r2SCAN+rVV10 run on cubic Bi2O3 (bismuth trioxide) (No. 198) finished: density ρ = 8.53 g/cm3, energy relative to competing phases = 86 meV per atom, atomization energy per atom = 3.99 eV per atom [experiment: Bi2O3 (P21/c): cohesive energy 3.61 eV per atom (heats of formation); Bi2O3 (monoclinic, P21/c): density 9.04 g/cm³]
r²SCAN run on rhombohedral Li4Ti3Cl8 (No. 160) finished: density ρ = 2.82 g/cm3, energy relative to competing phases = 181 meV per atom, atomization energy per atom = 3.70 eV per atom
LDA run on baddeleyite-type titania finished: density ρ = 4.78 g/cm3 [experiment: density 4.72 g/cm³ (akaogiite)]
r2SCAN+U run on monoclinic CuFeF4 (No. 12) finished: density ρ = 4.57 g/cm3